When pyrargyrite Ag3SbS3 in No. 161 (under biaxial strain of -2.4% in the (0001) plane, other dimensions fixed) is calculated with PW91 (remark: doubtful: the gap is so narrow that the bands may be inverted), the hole mass (harmonic mean over directions) is 0.399 m_e. When ordered Ga0.75Al0.25P0.75Sb0.25 in No. 25 is calculated with rSCAN, the hole mass (harmonic mean over directions) is 0.222 m_e. When Ba1 O6 Pb1 Ti2 in No. 38 (at 9 gigapascals) is calculated with DFT (PBEsol) (remark: doubtful), the hole mass (harmonic mean over directions) is 0.804 m_e. When cubic CsPbCl3 in Pm-3m is calculated with optB88-vdW, the hole mass (harmonic mean over directions) is 0.213 m_e. We ran DFT (PBEsol) on Lu1 O4 Ta1 in No. 65 (remark: doubtful) and found that its hole mass (harmonic mean over directions) is 3.167 m_e. When ordered Sn0.5Si0.5O2 in No. 47 (at 5 gigapascals) is calculated with PBE+D3(BJ), the hole mass (harmonic mean over directions) is 1.716 m_e. When As1 Li2 O6 Ta1 in No. 146 is calculated with vdW-DF (remark: doubtful), the hole mass (harmonic mean over directions) is 2.190 m_e. When ordered In0.75Ga0.25Se in No. 156 is calculated with PBE+D3(BJ), the hole mass (harmonic mean over directions) is 0.120 m_e, the shear modulus (Hill average) is 14.92 GPa, the Young's modulus (Hill average) is 37.90 GPa, the elastic constant C11 is 67.48 GPa and the elastic constant C12 is 21.21 GPa. When KBBF (KBe2BO3F2) ((0001)-plane biaxial strain: -0.75%) is calculated with DFT (r2SCAN), the hole mass (harmonic mean over directions) is 2.271 m_e. When orthorhombic ZnGeN2 in Pna21 (-1.5% biaxial strain in the (001) plane) is calculated with DFT (PBEsol), the hole mass (harmonic mean over directions) is 0.480 m_e, the energy relative to the unstrained cell is 7.066 meV/atom and the mean in-plane stress, positive in tension is -6.292 GPa. When Ga2 In1 P3 in No. 146 (at 3 gigapascals) is calculated with TASK, the hole mass (harmonic mean over directions) is 0.304 m_e. We ran rev-vdW-DF2 on Br4 Mo1 N2 Si1 in No. 38 and found that its hole mass (harmonic mean over directions) is 0.992 m_e. We ran WC on Sc5In2N7 in R-3m and found that its hole mass (harmonic mean over directions) is 0.403 m_e. We ran optB88-vdW on Se1 Te1 W1 in No. 8 and found that its hole mass (harmonic mean over directions) is 1.130 m_e. We ran PW91 on ordered AlP0.5As0.5 in No. 160 and found that its hole mass (harmonic mean over directions) is 0.278 m_e. We ran RPBE on Cs2PbSnBr6 in P4/m and found that its hole mass (harmonic mean over directions) is 0.204 m_e. When CdSnO3 in Pnma is calculated with PBE+D3(BJ), the hole mass (harmonic mean over directions) is 1.897 m_e. When Mg1 O4 Sn1 Zn2 in No. 8 (+4.5% [001] uniaxial strain, lateral dimensions fixed) is calculated with rev-vdW-DF2 (remark: doubtful), the hole mass (harmonic mean over directions) is 1.587 m_e. We ran DFT (PBEsol) on cubic perovskite BaZrO3 (at 3 gigapascals) (remark: doubtful) and found that its hole mass (harmonic mean over directions) is 1.118 m_e. When ordered W0.5Mo0.5Te2 in No. 187 (under biaxial strain of +4.5% in the (0001) plane, other dimensions fixed) is calculated with GLLB-SC, the hole mass (harmonic mean over directions) is 1.180 m_e. When C6 Si5 Sn1 in No. 156 ((0001)-plane biaxial strain: -1.6%) is calculated with DFT (PBE), the hole mass (harmonic mean over directions) is 0.615 m_e, the energy relative to the unstrained cell is 9.564 meV/atom and the mean in-plane stress, positive in tension is -8.572 GPa. When O4 Si1 Zr1 in No. 125 is calculated with DFT (PBEsol), the hole mass (harmonic mean over directions) is 1.878 m_e. When ordered CsO3I0.5Br0.5 in No. 8 is calculated with DFT (PBEsol), the hole mass (harmonic mean over directions) is 1.175 m_e, the shear modulus (Hill average) is 12.65 GPa, the Young's modulus (Hill average) is 31.52 GPa, the Poisson's ratio (Hill average) is 0.246 and the longitudinal speed of sound in a polycrystal is 2.790 km/s. We ran vdW-DF-C09 on ordered ZnSe0.5Te0.5 in No. 156 and found that its hole mass (harmonic mean over directions) is 0.238 m_e, its shear modulus (Hill average) is 22.97 GPa, its Young's modulus (Hill average) is 61.61 GPa, its elastic constant C11 is 94.38 GPa and its elastic constant C12 is 52.35 GPa. When Al1 B1 N2 in No. 156 is calculated with vdW-DF, the hole mass (harmonic mean over directions) is 0.804 m_e. We ran DFT (PBEsol) on Be1 Cd2 Hg1 S4 in No. 25 (remark: doubtful) and found that its hole mass (harmonic mean over directions) is 0.347 m_e. We ran DFT (PBEsol) on Hf3 O8 Sn1 in No. 71 and found that its hole mass (harmonic mean over directions) is 1.812 m_e. Experimentally, PbZr0.5Ti0.5O3 (alloy) has a shear modulus of 30 GPa (ceramic, sample possibly porous). We ran DFT (PBEsol) on ordered PbZr0.5Ti0.5O3 in No. 123 and found that its hole mass (harmonic mean over directions) is 0.431 m_e, its shear modulus (Hill average) is 89.31 GPa, its Young's modulus (Hill average) is 229.7 GPa, its elastic constant C11 is 298.2 GPa and its elastic constant C12 is 136.2 GPa. When ordered MoS0.25Se1.75 in No. 6 (uniaxially strained by +2% along [100]) is calculated with GFN1-xTB (tight binding) (remark: doubtful: it relaxed to a cell whose proportions differ from the given one's by over 8%), the hole mass (harmonic mean over directions) is 1.235 m_e, the energy relative to the unstrained cell is 2.854 meV/atom and the uniaxial stress, positive in tension is 2.244 GPa. When unstrained Se (trigonal, P3121) is measured, the hole mass is 1.4 m_e (density-of-states). When Se in No. 152 (under biaxial strain of +1.5% in the (0001) plane, other dimensions fixed) is calculated with PBE+D3(BJ), the hole mass (harmonic mean over directions) is 0.255 m_e. We ran DFT (PBE) on B2 Ca1 Li4 O6 in No. 58 (under biaxial strain of +3% in the (100) plane, other dimensions fixed) (remark: doubtful) and found that its hole mass (harmonic mean over directions) is 4.149 m_e. When Ga1 In2 O6 Sc1 in No. 146 is calculated with vdW-DF-cx (remark: doubtful), the hole mass (harmonic mean over directions) is 1.886 m_e.